Calculations on a surface Co atom (bonded to 9 Co, and to Ge of the adsorbate; level with the adsorbate-free surface's top heavy atom; one of 2 alike) beside reacted GeCl4 (split into Ge (on Co) and 4 × Cl (on Co)) on clean Co(0001) surface (coverage 1.19 × 10¹⁴ cm⁻²) with r2SCAN ΔSCF on r2SCAN+rVV10 geometries (remark: its lab check passed, but had no case like this; other products may be lower; about the mean of a spin-split line) yield a binding energy offset of the cobalt 2p3/2 photoemission peak from the substrate's own peak of -0.06 eV, a Co 2p3/2 CLS in the initial-state approximation, relative to the substrate peak of -0.09 eV and a final-state component of the Co 2p3/2 CLS (referenced to the substrate line) of 0.03 eV.
With r2SCAN, we obtain for the Σ9 (221) symmetric tilt grain boundary about the [11̄0] axis in CsCl-type NiAl with Co in place of Ni (GB solute coverage = 1.35 atoms nm⁻²) (remark: a lower structure may exist; the solute's site lies off the boundary plane) a nearest-neighbour Co–Al spacing (minimum) of 2.41 Å, a nearest-neighbour Co–Ni spacing (minimum) of 2.64 Å, a Bader charge q_B of the Co impurity of -2.14 e and an extra boundary-normal displacement of the grains compared with the clean boundary (positive = expansion) of -0.01 Å.
With PBEsol on HSE06 geometries, we obtain for Li on Zn's site next to Zn on Ga's site in InGaZnO4 (P2/m) (Ga and Zn ordered in rows, charge +1, spin 3/2, about C1 symmetry, nucleus: Ga with 5 O at 1.87 to 2.14 Å, 1.91 Å from the atom with the most spin) (remark: the isotropic part lacks core polarization) a Fermi contact term for ⁶⁹Ga of -23.8 MHz and a ⁶⁹Ga anisotropic hyperfine parameter b (A∥ = a + 2b) of -0.32 MHz.
With PBEsol, we obtain for cubic rocksalt (B1) Al₀.₆₇Sc₀.₃₃N with zinc and hafnium substituting 8.33% and 8.33% of the cations, respectively (fully relaxed, single Al₂₄Sc₁₆Hf₄Zn₄N₄₈ SQS) (remark: the same calculation in r2SCAN+rVV10 missed its lab check) a ΔE relative to wurtzite of -7.7 meV per formula unit.
Calculations on an N atom (in C12H30HfN3; bonded to 2 C and Hf; one of 3 alike) of reacted Hf(NEt2)4 (split into C12H30HfN3 (on O) and C4H10N (on Mo)) on O-covered Mo(110) (0.50 ML, threefold sites, 2×1) (coverage 0.55 × 10¹⁴ cm⁻²) with PBEsol ΔSCF on r2SCAN+rVV10 geometries (remark: its lab check passed, but had no case like this; other products may be lower) yield a N 1s binding energy (referenced to the Fermi level, calibrated to one measured line) of 397.63 eV.
With r2SCAN ΔSCF on r2SCAN+rVV10 geometries, we obtain for an Al atom (in CH3AlClO3; bonded to C and Cl, and to 2 O of the surface) of the adsorbed product of the step O-AlMeCl* + O3 → O-AlCl(CH2-OOOH)* (earlier: AlMe2Cl monomer binds at O-H and loses Me as CH4) on SiO₂(101) (α-cristobalite, single SiOH: 4.9 nm⁻²) (coverage 0.61 × 10¹⁴ cm⁻²) (remark: not checked against measurements; the product may have lower forms) a ΔE_B(Al 2p3/2) relative to gaseous Me2AlCl (reference Al bound to 2 C and Cl) of -0.22 eV, an initial-state component of the Al 2p3/2 core-level binding energy shift, referenced to Al bonded to 2 C and Cl in isolated gas-phase AlMe2Cl of 0.54 eV and a screening contribution to the Al 2p3/2 CLS relative to gas-phase DMACl (Al bonded to 2 C and Cl) of -0.76 eV.
With binary-encounter-Bethe (BEB) theory on G0W0 levels//ωB97X-D3(BJ), we obtain for gaseous Ga(vinyl)2 (name: divinylgallium) (remark: this method missed its lab check) a peak electron-impact TICS of 14.0 Å².
With DD-PBE0 on HSE06 geometries, we obtain for a missing O atom next to La substituting for Zr in zirconium silicate (ZrSiO₄) (No. 141) (charge 0, spin 1/2, about Cs symmetry, nucleus: Zr with 7 O at 2.06 to 2.26 Å, 3.17 Å from the atom with the most spin) (remark: this charge is never the stable one) an e²qQ/h (⁹¹Zr) of -46.3 MHz and a net spin within the atom's Voronoi cell of 0.048 electrons.
Calculations on an O atom (of a hydroxyl; neighbours Zn at 1.89 Å (which has 2 O), Zn at 1.97 Å (4 O); H at 0.984 Å; 0.98 Å from the defect) at interstitial H (charge -1; as a hydroxyl; nearest metals Zn at 2.3 Å, Zn at 2.4 Å, Ga at 2.6 Å, Zn at 2.9 Å and Ga at 2.9 Å) in amorphous Ga-Zn oxide (Ga:Zn = 1:1) with HSE06 ΔSCF on r2SCAN geometries (remark: a learned potential made the glass; metals trap two of the electrons; includes a lasting rearrangement of the glass; without the cell's charged background, about 0.2 eV higher per unit of positive charge) yield an oxygen 1s core-level binding energy minus its mean value in the film without defects of 0.85 eV.
With r2SCAN on r2SCAN+rVV10 geometries, we obtain for an F atom (bonded to N; one of 3 alike) of intact adsorbed NF3 on hydroxylated m-ZrO₂(1̄11) slab with 4.5 bridge-bonded OH per nm² of surface (coverage 0.75 × 10¹⁴ cm⁻²) (remark: at best metastable, as a reacted form is lower; less sure, as electrons probably drifted into a level that the hole pulls down) a QTAIM charge of F in the presence of the core hole, including the hole's charge of 0.19 e and an adsorbate Bader electron gain in the core-hole state (overstates charge transfer) of 0.34.
With r2SCAN ΔSCF on HSE06 geometries, we obtain for an O atom (bonded to 3 In at 2.04 to 2.11 Å; 2.9 Å from the defect's centre; 3.2 Å into the amorphous In2O3 from the interface) at an In vacancy with added 3 H (charge 0; 3.4 Å into the amorphous In2O3 from the interface) in a stack of amorphous HfO2 on amorphous In2O3 (remark: atoms' shifts narrowly missed their lab check; one small model of the interface; includes a wider rearrangement of the stack) an O 1s core-level shift relative to the same atom in the defect-free structure of -0.14 eV.
Calculations on an ordered monolayer of the aminosilane C10H12F5NSi (O-H* + R-SiMe2(NMe2) → O-SiMe2R* + HNMe2, R = pentafluorophenyl) on 4H-SiC(0001) with one OH on every top-layer Si atom (areal density 2.04 nm⁻², 1-molecule supercell) with optB88-vdW on rev-vdW-DF2 geometries (remark: not checked against measurements; on the hexagonally stacked one of this polytype's two terraces) yield a reaction energy per molecule relative to the uncoated surface and gas-phase molecules (negative = favorable) of -0.55 eV.
With r2SCAN+rVV10//rev-vdW-DF2, we obtain for Ir(MeCp)(cod) adsorbed on Ir(211) precovered with 7.7 NH per nm² (1.82 nm² cell, cod: 1,5-cyclooctadiene) (remark: the same calculation in rev-vdW-DF2 missed its lab check on clean surfaces; an adsorbate's ring lies on the surface, and has nearly left its metal; it binds differently on the clean surface) a change in adsorption energy relative to the clean surface (positive = weaker binding) of 3.80 eV.
Calculations on a freestanding [101̄0]-oriented nanowire, 0.44 nm in diameter, of ditantalum nitride (Ta₂N) (No. 164) (6-atom Ta₄N₂ repeat unit, competing non-spin-polarized state) with RPBE on rescaled r2SCAN geometries (remark: not checked against measurements; functionals differ widely on its moments; very sensitive to the Fermi level; another spin state competes) yield a ballistic conductance per unit cross-sectional area along the wire at 300 K of 2.48 ×10¹⁵ S/m².
With r2SCAN+rVV10, we obtain for a free-standing (110) film of 8 cation layers cut from monoclinic (P21/c) Hf0.5Zr0.5O2 (Hf and Zr in alternate planes, with 3 HCl taken up on each face per 38 Å² cell) (remark: not checked against measurements; sensitive to the arrangement of H) an average cation Bader charge in cation layer 7 (counted from the surface with the higher vacuum level) of 2.65 e and an average cation Bader charge in cation layer 8 (counted from the surface with the higher vacuum level) of 2.62 e.
With optB86b-vdW on r2SCAN geometries, we obtain for vacancy-mediated Ga diffusion in Al₃Ni₂ (No. 164) (substitutional on the Ni site, paired with V_Ni) (remark: not checked against measurements; the whole cell distorts, so it may depend on the cell's size; an upper bound; activation energies built on it missed their lab check) an activation energy for migration within the (001) plane of 2.64 eV, an upper limit on the migration energy for diffusion in all three dimensions of 2.83 eV and an E_saddle,max (solute hops) − E_min (solute–vacancy pair) of 1.40 eV.
With TASK, we obtain for interstitial-type H defect near the boundary of non-crystalline Al₂O₃ on non-crystalline SiO₂ (on the a-SiO₂ side, 0.7 Å from interface 1, bonds: 1 O at charge +1, 2 Al at charge -1) (remark: one site in one model; a metastable level in HSE06; its depth differs with its charge; the same calculation in HSE06 missed its lab check) a (0/-1) charge transition level above the VBM of amorphous Al₂O₃ of 1.18 eV.
Calculations on Pd substituting for Al in Al₇BN₈ (No. 8) (ordered alloy, Wyckoff position 4b, coordinated by 4 N at an average distance of 1.90 Å) with HSE06 (remark: less sure for a partly filled d or f shell; the host's gap may be too narrow) yield a (+3/+2) level relative to the valence band maximum of 0.70 eV, a (+3/+2) level's depth below the conduction band minimum of 4.35 eV, a (+2/0) level relative to the valence band maximum of 1.28 eV, a (+2/0) level's depth below the conduction band minimum of 3.76 eV, a (0/-1) level relative to the valence band maximum of 2.26 eV and a (0/-1) level's depth below the conduction band minimum of 2.78 eV.
Calculations on an N atom (bonded to 2 C and Sn, and to Hf of the surface; one of 2 alike) of intact adsorbed Sn(NMe2)4 on bare monoclinic HfO2(-111) (coverage 0.76 per nm²) with PBEsol ΔSCF on r2SCAN+rVV10 geometries (remark: not checked against measurements) yield a shift in N 1s binding energy from that of N bonded to 2 C and Sn in tetrakis(dimethylamido)tin(IV) vapour of -0.21 eV.
With rev-vdW-DF2, we obtain for a 5-layer stack of H-MoTe2 in AbA BcB CaC AbA CaC stacking (sites labeled bottom to top, uppercase for anions and lowercase for cations) (remark: not checked against measurements) a calculated band gap E_g of 0.78 eV.
Calculations on IrAl₃ (No. 194) with RPBE on rescaled r2SCAN geometries yield a bulk density of states at the Fermi energy of 0.251 states/(eV atom).
Calculations on initially bare monoclinic WO3(001), after replacing 5.5 O per nm² by 2 Br each (1.08 nm² cell) with r2SCAN+rVV10 (remark: a rebuilt layer, which a real surface needn't reach; from a provisional projection) yield an avg. ICOHP(W–O) before modification (intact back bonds, lifted surface W bound to 2 added Br) of -6.19 eV and an avg. intact W-O back-bond ICOHP (after modification, lifted surface W bonded to 2 added Br) of -6.41 eV.
Calculations on an O atom (bonded to 1 In, 1 Ga and 1 Zn at 1.85 to 2.05 Å) in amorphous In-Ga-Zn-O (In:Ga:Zn = 1:3:2) (pristine structure from quench run 8) with HSE06 on r2SCAN geometries (remark: such values missed their lab check; a learned potential made the glass) yield a ¹⁷O quadrupole coupling constant (C_Q) of 5.19 MHz.
Calculations on the etch step (*Ge)(*GeH)2Ge• + COF2(g) → (*Ge)(*GeH)2GeF + COF(g) (the dangling bond taking F from COF2) on H-terminated Ge(110) (one H per surface Ge atom) (A_cell = 1.36 nm²) with r2SCAN+rVV10 yield a barrier ZPE correction (referenced to the adsorbed initial state) of -0.09 eV, a zero-point vibrational energy (ZPVE) contribution to the transition state energy relative to isolated reactants of -0.08 eV, a zero-point vibrational energy (ZPVE) correction to the pre-reaction adsorption energy of 0.02 eV and a zero-point energy correction to the reaction energy from separated reactants to separated products of -0.10 eV.